Simulation summary

Q: What does HSE06@PBE give for the (11-20) SnGeSeTe surface [R3m, no. 160] (4.2 Å thick)?
A: The electron affinity is 3.7 eV.

Task: estimate the PBE result for Be3LaYAs4 (beryllium lanthanum yttrium arsenide) [P-6m2, no. 187] (remark: doubtful: the cell and its end members may not have kept one structure).
Answer: energy of mixing from Be3La2As4 and Be3Y2As4 in the P-6m2 structure 23.43 meV/atom

Task: estimate the PET-MAD-S 1.6+D3(BJ) (machine-learned potential) result for SnPtS2Se2 [C2/m, no. 12].
Answer: lowest optical phonon at the zone centre (negative if imaginary) 87.84 cm⁻¹

Q: What does r2SCAN give for the (11-20) wurtzite boron nitride surface (10.2 Å thick)?
A: The ionization potential is 6.9 eV.

Task: estimate the WC result for the (100) Zr5CN4 surface [C2/m, no. 12] (9.3 Å thick).
Answer: calculated band gap 0.0 eV

Q: What does PBE give for a neutral Mn vacancy in MnFeNi [I4mm] (54-atom cell, from the pure elements)?
A: The formation energy is 1.4 eV.

Q: What does PBE give for a neutral Nb-on-Hf antisite defect (Nb_Hf) in HfNbN2 (hafnium niobium nitride) [Pmma, no. 51] (32 atoms per supercell)?
A: The density of states within about 0.4 eV of the Fermi level is 0.382 states/eV per atom.

Task: estimate the vdW-DF-cx result for Si substituting for Ga (Si_Ga) (site 1 of 2) in InGa2Al3As6 (indium gallium aluminum arsenide) [Pm, no. 6] (1 of 4 replaced) (remark: doubtful: it includes the strain energy of another functional's geometry).
Answer: substitution energy 1.4 eV

Task: estimate the LDA result for the (100) surface of ZrTa2Ga9 intermetallic [C2/m, no. 12] (6.9 Å thick).
Answer: work function 4.4 eV

Task: estimate the PBEsol result for the (11-20) PtCoOSe surface [R3m, no. 160] (9.2 Å thick).
Answer: surface energy 0.7 J/m²

Q: What does revPBE+D3(BJ) give for Ga substituting for Sn (Ga_Sn) in SnSi3C4 [P-43m, no. 215] (1 of 8 replaced)?
A: The largest spin moment on one atom is 0.041 μB.

Q: What does rev-vdW-DF2 give for Al substituting for Cd (Al_Cd) in Mg2CdZnTe4 (magnesium cadmium zinc telluride) [P3m1, no. 156] (1 of 4 replaced) (remark: doubtful: it includes the strain energy of another functional's geometry)?
A: The substitution energy is 0.9 eV.

Task: estimate the PBEsol result for CoPtSi2 [Pmc21].
Answer: lowest optical phonon at the zone centre (negative if imaginary) 92.99 cm⁻¹

Task: estimate the PBE result for the (100) surface of CoNiSi4 (cobalt nickel silicide) [C2/m, no. 12] (18.7 Å thick).
Answer: calculated band gap 0.0 eV

Q: What does r2SCAN give for a neutral S-on-W antisite defect (S_W) in a sheet of WSSe (36 atoms per supercell) (remark: doubtful)?
A: The electron affinity is 4.4 eV.

Task: estimate the PBE result for Se substituting for P (Se_P) (4-fold site) in molybdenum diphosphide [Cmc21, no. 36] (1 of 24 replaced).
Answer: lattice constant a 3.169 Å, lattice constant b 11.26 Å, lattice constant c 5.019 Å, mean distance from the doped site to its nearest neighbour 2.283 Å and change in volume per atom 0.814 %

Q: What does PBEsol give for B32 LiCd?
A: The density of states within about 0.2 eV of the Fermi level is 0.341 states/eV per atom and the mean Fermi velocity is 10.06 10⁵ m/s.

Q: What does PBE give for Ag5Pb2O6 [P-31m]?
A: The density of states within about 0.4 eV of the Fermi level is 0.106 states/eV per atom.

Task: estimate the PBEsol result for the (11-20) ZrSiC2 surface [P63mc, no. 186] (6.6 Å thick) (remark: doubtful: the cells may differ in a second way, such as a distortion that only some of them made, so their differences needn't come from the stated change).
Answer: calculated smallest direct gap 0.925 eV

Q: What does PBE+rVV10L give for O substituting for N (O_N) (site 4 of 6) in InAlN2 (indium aluminum nitride) [Cm, no. 8] (1 of 18 replaced) (remark: doubtful: it includes the strain energy of another functional's geometry)?
A: The substitution energy is -1.8 eV.

Task: estimate the r2SCAN+D3(BJ) result for Ga4TeSeS2 [Cm, no. 8] (remark: doubtful).
Answer: mean electron effective mass 0.21 electron masses

Q: What does LDA give for a neutral Bi-on-Sb antisite defect (Bi_Sb) (site 2 of 3) in BiSb3Se3Te3 [Cm, no. 8] (supercell size: 30 atoms, reference: pure elements) (remark: doubtful: it includes the strain energy of another functional's geometry)?
A: The formation energy is -0.4 eV.

Task: estimate the HSE06@PBE result for a slab cut parallel to the (0001) plane of silicon nitride (ca. 7 Å thick).
Answer: electron affinity 3.3 eV

Task: estimate the PBE result for the (0001) beta-germanium(IV) nitride surface (4.7 Å thick).
Answer: surface energy 2.0 J/m²